Computed values

crystal	case	method	remark	result
bixbyite indium oxide	complex formed by a Mo-on-In substitution and an O interstitial (Mo_In–Oᵢ), charge +3, C1 symmetry, local vibrational mode: the only one found about its light atoms, mainly a stretch of O-O	r2SCAN	its lab check passed, but had no case like this; the defect has a further local mode, which wasn't calculated	harmonic wavenumber 934 cm-1; harmonic wavenumber (¹⁸O in place of ¹⁶O at the defect's O) 909 cm-1; harmonic wavenumber (¹⁸O in place of ¹⁶O at an O 1.45 Å from the defect's O) 908 cm-1
AlN(10-10), with one NH2 on each top Al and one H on each top N, after replacing 1.1 NH2 per nm² by F	reaction NH2(surface) + HF(g) → F(surface) + NH3(g), 0.93 nm² slab cell	rev-vdW-DF2//r2SCAN+rVV10	not checked against measurements	mean reaction energy (from zero up to this coverage) -1.37 eV